{"formula": "dissociative electron capture by gaseous Ni(CO)(PH3) to form the Ni(CO)⁻ anion and neutral PH3", "xc": "PBE0-D3(BJ)//ωB97X-D3(BJ)", "remark": "not checked against measurements", "thermochemical threshold Eth(0 K) [eV]": 0.94}
{"formula": "Mo(NH)F5 adsorbed on Mo/N-terminated β-Mo2N(001)", "xc": "rev-vdW-DF2", "net atoms-in-molecules (AIM) charge of the adsorbate [e]": -1.61, "ΔΦ upon adsorption (1 adsorbate per 1.08 nm²) [eV]": 1.24, "maximum harmonic vibrational wavenumber of the adsorbate [1/cm]": 3309}